Within MACE-MPA-0+D3(BJ) (machine-learned potential), ScSi2NbO8 (I-4m2) is found to have an arithmetic mean of the Voigt and Reuss shear moduli of 90.87 GPa, a VRH-averaged elastic modulus E of 238.3 GPa, a second-order elastic constant C11 of 367.7 GPa, a second-order elastic constant C12 of 78.82 GPa, a second-order elastic constant C13 of 143.7 GPa and a second-order elastic constant C33 of 452.5 GPa.

Fe5CoNi4 (C2/m) was studied in EAM (force field), where its arithmetic mean of the Voigt and Reuss shear moduli equals 49.75 GPa, its VRH-averaged elastic modulus E equals 133.4 GPa, its Poisson's ratio from the Hill-averaged bulk and shear moduli equals 0.340, its vL (polycrystal) equals 4.951 km s⁻¹, its S-wave velocity of the polycrystalline material equals 2.436 km s⁻¹ and its Debye temperature from elastic constants equals 362.4 K.

GeTaCSn (Pmm2) was studied in PET-OMat-S (machine-learned potential) (remark: doubtful: it relaxed to a cell whose proportions differ from the given one's by over 8%), where its arithmetic mean of the Voigt and Reuss shear moduli equals 7.32 GPa, its VRH-averaged elastic modulus E equals 21.20 GPa, its Poisson's ratio from the Hill-averaged bulk and shear moduli equals 0.449, its vL (polycrystal) equals 3.152 km s⁻¹, its S-wave velocity of the polycrystalline material equals 0.960 km s⁻¹ and its Debye temperature from elastic constants equals 119.8 K.

Within PET-OMat-S (machine-learned potential), CrMoRu6 (Pmm2) is found to have an arithmetic mean of the Voigt and Reuss shear moduli of 137.6 GPa, a VRH-averaged elastic modulus E of 353.5 GPa, a Poisson's ratio from the Hill-averaged bulk and shear moduli of 0.284, a vL (polycrystal) of 6.338 km s⁻¹, a S-wave velocity of the polycrystalline material of 3.480 km s⁻¹ and a Debye temperature from elastic constants of 481.8 K.

Within DFT (PBEsol), Ti3Cu (Pm-3n) is found to have an arithmetic mean of the Voigt and Reuss shear moduli of 59.17 GPa, a VRH-averaged elastic modulus E of 154.7 GPa, a second-order elastic constant C11 of 238.2 GPa, a second-order elastic constant C12 of 81.57 GPa, a second-order elastic constant C44 of 49.00 GPa and a Poisson's ratio from the Hill-averaged bulk and shear moduli of 0.307.

ordered RuPtGe0.5Si1.5 (Pm) was studied in PET-OMat-S (machine-learned potential), where its arithmetic mean of the Voigt and Reuss shear moduli equals 91.01 GPa and its VRH-averaged elastic modulus E equals 235.0 GPa.

rutile TiO2 (P42/mnm) was studied in DFT (PBE), where its arithmetic mean of the Voigt and Reuss shear moduli equals 109.0 GPa, its VRH-averaged elastic modulus E equals 278.3 GPa, its second-order elastic constant C11 equals 257.6 GPa, its second-order elastic constant C12 equals 168.9 GPa and its second-order elastic constant C13 equals 147.2 GPa. Experiment gives it a shear modulus of 110 GPa (rutile, 298 K), a Young's modulus of 283 GPa (rutile, ceramic), a C11 of 269 GPa (rutile, 298 K), a C12 of 176 GPa (rutile, single crystal, 293 K) and a C13 of 149 GPa (rutile, single crystal, 293 K).

In4Te5O (Cm) was studied in SevenNet-l3i5+D3(BJ) (machine-learned potential), where its arithmetic mean of the Voigt and Reuss shear moduli equals 9.88 GPa, its VRH-averaged elastic modulus E equals 25.11 GPa, its Poisson's ratio from the Hill-averaged bulk and shear moduli equals 0.271, its vL (polycrystal) equals 2.388 km s⁻¹, its S-wave velocity of the polycrystalline material equals 1.339 km s⁻¹ and its Debye temperature from elastic constants equals 137.6 K.